Computed values

Within GGA-PBEsol, BaMg2Si2O7 (space group C2/c) (ε_biax = +3% in the (001) plane) (remark: without LO-TO splitting) is found to have a maximum zone-center phonon frequency (no LO-TO splitting) of 1014 cm-1.

AlPS2Se2 (space group P1) was studied in GGA-PBEsol (remark: without LO-TO splitting), where its maximum zone-center phonon frequency (no LO-TO splitting) equals 516 cm-1.